wurtzite GaN (P63mc), Mn on Ga's site next to a vacancy of Ga, charge -2, spin 3/2, about Cs symmetry, nucleus: Ga with 4 N at 1.85 to 1.98 Å, 3.17 Å from the atom with the most spin, mean of 2 alike
functional: PBEsol on HSE06 geometries
remark: may be spin-contaminated; the isotropic part lacks core polarization
isotropic ⁶⁹Ga hyperfine coupling a: 25.3 MHz
axial ⁶⁹Ga hyperfine coupling b (A∥ = a + 2b): 1.59 MHz